First-principles data

* GaAlP2 (P3m1), on the lattice of GaAlAs2: DFT-PBEsol K0 49 GPa
* NbRu2Ti (Fm-3m): DFT-PBE K0 226 GPa
* InN3ScY (P3m1): DFT-PBE K0 170 GPa
* InN7Sc6 (R-3m): MACE-MPA-0 (machine-learned potential) K0 185 GPa
* O7ScSi2Y (C2): MACE-MPA-0 (machine-learned potential) K0 141 GPa
* simple cubic Sb: SCAN K0 62 GPa; vs lab value: Sb (R-3m): bulk modulus = 42 GPa (298 K)
* HgTe2Zn (P-4m2): Stillinger-Weber (force field) K0 47 GPa
* Al2As2BiIn (P3m1): DFT-r2SCAN K0 55 GPa
* Ge3Sn (P-6m2): DFT-PBEsol K0 60 GPa
* GaN2Y (P3m1): DFT-PBE K0 119 GPa
* BaHfO6SnSr (P4/nmm): MACE-MPA-0 (machine-learned potential) K0 148 GPa
* ScGa3O6 (R3): MACE-MPA-0 (machine-learned potential) K0 181 GPa